Si substituting for Al in ScAl2N3 (space group I-4m2) (1 in 10) was studied in HSE06, where its calculated widest gap in the density of states around E$_{F}$ equals 3.423 eV and its calculated ε(lowest unoccupied) − ε(highest occupied) equals 0.000 eV.